First-principles data

Q: What does DFT-r2SCAN give for the (0001) surface of Tl$_{2}$BaTe$_{2}$O$_{8}$ [R$\bar{3}$m, rhombohedral]?
A: The surface energy σ is 0.18 J/m^2.

Q: What does PET-MAD, harmonic, on a structure that the potential relaxed and DFT didn't give for Ca$_{3}$ZrO$_{5}$ [C2/m, monoclinic]?
A: The MLIP-predicted lowest ω$_{opt}$(Γ) (< 0 if imaginary) is 82 cm⁻¹, the MLIP highest zone-center phonon frequency without the non-analytical correction is 619 cm⁻¹, the lowest phonon frequency at cell-doubling wavevectors from a machine-learning potential (negative if imaginary) is 48 cm⁻¹, the MLIP minimum phonon frequency ω$_{min}$ (negative if imaginary, otherwise 0) is 0 cm⁻¹, the highest phonon frequency from a machine-learned interatomic potential is 658 cm⁻¹ and the average phonon frequency from a machine-learning interatomic potential is 318 cm⁻¹.

Q: What does DFT-r2SCAN give for La2YRuO6 [P21/c] (remark: the magnetic order is undecided)?
A: The magnetic moment is 0.10 μ_B/atom.

Task: estimate the the RPA on a reaction (on r2SCAN's orbitals, with some energies from r2SCAN) result for Sr2ZnTl2Sn [P3m1] (reaction: uptake_N2) (remark: from its rivals).
Answer: −ΔE$_{RPA}$ for N$_{2}$ uptake 0.92 eV per molecule

Task: estimate the r2SCAN+rVV10 result for ZrSn2Se6 [P-3m1].
Answer: formation energy ΔE$_{cp}$ relative to the most competing phases 0 meV/atom

Task: estimate the DFT-r2SCAN result for the (10-10) surface of V5CrGa3N3 [P3m1].
Answer: surface energy σ 1.49 J/m^2

Task: estimate the DFT-r2SCAN result for Ba$_{4}$Sb$_{2}$O$_{9}$ [P2$_{1}$/c, monoclinic].
Answer: shear modulus G 26 GPa and Young's modulus of elasticity 70 GPa

Task: estimate the DFT-r2SCAN result for YNiZn4 [Cmmm].
Answer: magnetic moment 0.00 μ_B/atom

Task: estimate the r2SCAN+U result for Fe$_{5}$O$_{7}$ [Cm, monoclinic].
Answer: enthalpy of formation -1.54 eV atom⁻¹

Q: What does r2SCAN+U give for Ta$_{2}$W$_{2}$O$_{9}$ [C2/m, monoclinic]?
A: The maximum local magnetic moment is 0.87 μB, the magnetization is 0.00 T and the lowest energy among non-FM spin configurations, referenced to FM is -17 meV per magnetic atom.

Task: estimate the r2SCAN+rVV10 result for Cd2TeSe [Pmc21].
Answer: incompressibility 48 GPa

Task: estimate the r2SCAN+U result for Gd$_{2}$Ni$_{2}$O$_{5}$ [P2$_{1}$/m, monoclinic].
Answer: density 7.41 g/cm^3 and formation energy ΔE$_{cp}$ relative to the most competing phases 65 meV/atom